Calculations on an O atom (bonded to N of the surface) of reacted O3 (split into HO2 (with H from the slab, on Hf) and H2NO (with NH2 from the slab, with no bond to the surface)) on amino-functionalized (001) facet of monoclinic-phase HfO₂, carrying 3.8 NH₂ bridges and 3.8 OH bridges per nm² (adsorbed at an areal density of 0.95/nm²) with HSE06 ΔSCF on r2SCAN+rVV10 geometries (remark: not checked against measurements; the surface is metastable, as it has a lower form; other products may be lower; less sure, as electrons probably drifted into a level that the hole pulls down) yield an O 1s binding energy minus that of O bonded to O in gaseous O₃ of -4.36 eV.
With r2SCAN ΔSCF, we obtain for the La-Ti pair (La_Zr–Ti_Hf) in HfO₄Zr (No. 7) (polar orthorhombic phase, Hf and Zr in alternate (001) planes, charge -1, atom: O with 1 Ti at 1.85 Å, 1 Zr at 2.11 Å and 1 La at 2.25 Å, 1.9 Å from the defect) (remark: such values missed their lab check) a ΔE_B(O 1s) relative to the same site in the perfect lattice of -0.31 eV, an O 1s XPS chemical shift vs. the mean of all oxygen sites in the defect-free crystal of -0.53 eV, an initial-state component of the oxygen 1s XPS chemical shift, referenced to the same crystallographic site in the defect-free host of -0.12 eV and a final-state contribution to the O 1s core-level shift relative to the same site in the perfect crystal of -0.19 eV.
Calculations on an O atom (bonded to 1 H at 0.99 Å, 1 Zn at 1.98 Å and 1 In at 2.01 Å; bonded to the added H; 0.9 Å into the amorphous InGaZnO4 from the interface) at a Ga vacancy with added H (charge 0; 1.3 Å into the amorphous InGaZnO4 from the interface) in a stack of amorphous SiO2 on amorphous InGaZnO4 (model 2) with PBEsol ΔSCF on HSE06 geometries (remark: atoms' shifts narrowly missed their lab check; one small model of the interface; includes a wider rearrangement of the stack; atoms move off their sites) yield an O 1s XPS peak shift toward higher binding energy from the average position inside the amorphous InGaZnO₄ before the defect is introduced of 0.56 eV, an initial-state contribution to the O 1s core-level shift relative to the mean line position inside defect-free amorphous InGaZnO₄ of -0.16 eV and an O 1s CLS, screening part (ref. mean line inside defect-free a-InGaZnO₄) of 0.72 eV.
Calculations on Pd on Ge's site in rutile GeO2 (P42/mnm) (charge 0, atom: O with 2 Ge at 1.86 to 1.89 Å and 1 Pd at 1.96 Å, 2.0 Å from the defect) with PBEsol ΔSCF on r2SCAN geometries (remark: such values missed their lab check) yield an O 1s core-level shift (CLS) referenced to the ideal bulk crystal of -0.15 eV.
With r2SCAN ΔSCF, we obtain for an O atom (bonded to 3 Hf at 2.03 to 2.27 Å and 1 La at 2.28 Å; bonded to the added La; 3.4 Å into the amorphous HfO2 from the electrode's outer plane) at La on Hf's site (2.7 Å into the amorphous HfO2 from the electrode's outer plane) in a stack of amorphous HfO₂ film with Ti₃AlC(001) top and bottom electrodes (remark: atoms' shifts narrowly missed their lab check; one small model of the interface; the stack's own moments are left out; the shift's zero is unsure by a few tenths of an eV) an O 1s XPS chemical shift from the mean binding energy 3–5.5 Å from the metal electrode in defect-free amorphous HfO₂ of -0.28 eV.
With PBEsol ΔSCF on r2SCAN geometries, we obtain for the Ge-O pair (Ge_La–Oᵢ) in hexagonal La₂O₃ (No. 164) (charge -1, on the O site with 4 La at 2.37 to 2.45 Å, atom: O with 1 Ge at 1.80 Å and 3 La at 2.55 to 2.67 Å, 1.8 Å from the defect) (remark: such values missed their lab check) a ΔE_B(O 1s) relative to the same site in the perfect lattice of 0.80 eV and an O 1s XPS chemical shift vs. the mean of all oxygen sites in the defect-free crystal of 0.93 eV.
Calculations on an O atom (neighbours In at 2.00 Å (which has 5 O), In at 2.07 Å (5 O), In at 2.12 Å (5 O)) in In₂O₃ (amorphous) (melt-quench model no. 5, without defects) with r2SCAN ΔSCF (remark: not checked against measurements; a learned potential made the glass) yield an oxygen 1s core-level binding energy minus its mean value in the film without defects of -0.06 eV.
With HSE06 ΔSCF on r2SCAN geometries, we obtain for an O atom (neighbours Ga at 1.84 Å (which has 4 O), Ga at 1.84 Å (3 O), Zn at 1.89 Å (4 O); 2.61 Å from the defect) at an O vacancy holding one H (charge -1; as H on metal; the missing O was bonded to 3 Ga; nearest metals Ga at 1.8 Å, Ga at 1.8 Å, Ga at 1.9 Å, Zn at 3.6 Å and Ga at 3.6 Å) in amorphous ternary oxide containing gallium and zinc in a mole ratio of 5 to 1 (remark: not checked against measurements; a learned potential made the glass; metals trap two of the electrons; without the cell's charged background, about 0.2 eV higher per unit of positive charge) an oxygen 1s core-level binding energy minus its mean value in the film without defects of -0.34 eV.